{"formula": "monoclinic Mo₇Ag", "sg": "C2/m", "case": "under biaxial strain of +2% in the (001) plane", "xc": "EAM (force field)", "atomic volume [Å^3/atom]": 16.4}
{"formula": "KNaH2Te2", "sg": "Pm", "xc": "SCAN", "theoretical VBM–CBM gap [eV]": 2.66}
{"formula": "cubic ThY", "sg": "Pm3̄m", "xc": "DFT-PBEsol", "atomic volume [Å^3/atom]": 30.8}
{"formula": "trigonal HfSnS₄", "sg": "P3̄m1", "case": "under biaxial strain of +0.8% in the (0001) plane", "xc": "PBE+D3(BJ)", "length of lattice vector a [angstrom]": 3.660, "c [angstrom]": 11.52, "mass per unit volume [g cm⁻³]": 5.283, "average distance from each atom to its closest neighbor [angstrom]": 2.565, "shortest Hf–X distance (X in the first shell) [angstrom]": 2.550, "longest center-to-vertex distance in the Hf coordination polyhedron [angstrom]": 2.550}
{"formula": "Mo4SSe7", "sg": "P3m1", "case": "+1% biaxial strain in the (0001) plane", "xc": "HSE06@PBE", "theoretical VBM–CBM gap [eV]": 0.91}
{"formula": "rhombohedral ordered Sn₀.₆Ge₀.₂Si₀.₂", "sg": "R3m", "xc": "GFN1-xTB (tight binding)", "atomic volume [Å^3/atom]": 29.1}
{"formula": "trigonal Te", "sg": "P3121", "case": "+2% biaxial strain in the (0001) plane", "xc": "DFT-PBE", "length of lattice vector a [angstrom]": 4.607, "c [angstrom]": 5.883, "mass per unit volume [g cm⁻³]": 5.879, "average distance from each atom to its closest neighbor [angstrom]": 2.877, "shortest Te–X distance (X in the first shell) [angstrom]": 2.877, "longest center-to-vertex distance in the Te coordination polyhedron [angstrom]": 2.877, "lab value": "unstrained Te (hexagonal (trigonal symmetry), P3121): density = 6.24 g/cm³ (298 K); unstrained Te (hexagonal A8, P3121): a = 4.457, c = 5.926 Å"}
{"formula": "low kalsilite (KAlSiO₄)", "case": "under biaxial strain of -1% in the (112̄0) plane", "xc": "DFT-PBEsol", "effective mass of electrons [mₑ]": 0.48}
{"formula": "trigonal Ge₂Ga₂Te₅", "sg": "P3̄m1", "case": "under biaxial strain of +1.2% in the (0001) plane", "xc": "rVV10", "remark": "doubtful", "strain energy [meV per atom]": 1.894}
{"formula": "orthorhombic W₂MoO₉", "sg": "Cmmm", "case": "+0.75% shear deformation between [100] and [010]", "xc": "DFT-PBE", "remark": "doubtful", "directionally averaged hole effective mass (harmonic mean) [mₑ]": 1.733}
{"formula": "tetragonal ordered PbS₀.₂Te₀.₈", "sg": "I4/mmm", "case": "+2% biaxial strain parallel to (001), zero out-of-plane strain", "xc": "GFN1-xTB (tight binding)", "strain energy [meV per atom]": 17.94, "average in-plane stress (σxx + σyy)/2 (tensile > 0) [GPa]": 4.853}
{"formula": "Nb2SiC", "sg": "P4/mmm", "case": "+2% biaxial strain in the (001) plane", "xc": "PBE+SOC", "DOS within ~0.2 eV of EF [states/eV per atom]": 0.552, "mean Fermi speed [10⁵ m/s]": 5.416}